CH3C(C)(CH3)NH2* → CH3C(C)CH3* + NH2* on Ni(111) was studied in optB88-vdW//rev-vdW-DF2 (remark: not checked against measurements), where its reaction energy (each species adsorbed separately) equals -0.18 eV.

Within optB88-vdW//rev-vdW-DF2, the reaction Ir(MeCp)* + O* → Ir* + cyclo[C(CH3)(O)CHCHCHCH]* on Ir(211) (remark: this method puts whole depositions too far uphill) is found to have a reaction energy (each species adsorbed separately) of 0.90 eV.

Cl–Si bond cleavage in adsorbed SiCl on Rh(211), leaving Cl* and Si* was studied in RPBE//rev-vdW-DF2 (remark: not checked against measurements), where its reaction energy (each species adsorbed separately) equals -0.28 eV.

Within rev-vdW-DF2, the reaction Al(CH3)(Cp)* → Al(Cp)* + CH3* on Al-terminated Al3Ti(110) (remark: this method puts whole depositions too far uphill) is found to have a reaction energy (each species adsorbed separately) of 0.07 eV.

Al(CH3CH(CH2)CH3)3 + CoCl2 → Al(CH3CH(CH2)CH3)3Cl + CoCl (all species adsorbed, CoAl(110), Al/Co termination) was studied in optB88-vdW//rev-vdW-DF2 (remark: this method puts whole depositions too far uphill; the program warned about an electronic state), where its reaction energy (each species adsorbed separately) equals -0.19 eV.

CCHCO* → CHC* + CO* on Ru(0001) was studied in RPBE//rev-vdW-DF2 (remark: not checked against measurements), where its reaction energy (each species adsorbed separately) equals -0.80 eV.

Within optB88-vdW//r²SCAN+rVV10, the reaction O-H* + benzaldehyde → O-(benzaldehyde·H)* on a-Al2O3 slab with 7.2 surface OH per nm² (A = 1.11 nm² per cell) (remark: not checked against measurements; one patch of a glass that a learned potential made; other bonds change too; the path is probably at a poor site; the slab has a lower form) is found to have a reaction energy (from the separated reactants to the adsorbed products, with the surface annealed) of -0.94 eV.

The reaction O-Zr(C5H5)(NMe2)2* + NH3 → O-Zr(C5H5)(NH2)(NMe2)* + HNMe2 (co-reactant's ligand exchange; following O-H* + ZrCp(NMe2)3 → O-Zr(C5H5)(NMe2)2* + HNMe2; the grafted Zr is bonded to one O of the surface) on α-cristobalite SiO2(101) with 4.9 single Si-OH groups per nm² (A = 1.63 nm² per surface cell) was studied in ωB97M-V//r²SCAN+rVV10 (remark: not checked against measurements; other bonds change too), where its reaction energy (from the separated reactants to the separated products) equals 0.19 eV, its reaction energy (from the separated reactants to the adsorbed products, before desorption) equals -0.50 eV and its desorption energy of the gaseous product equals 0.69 eV.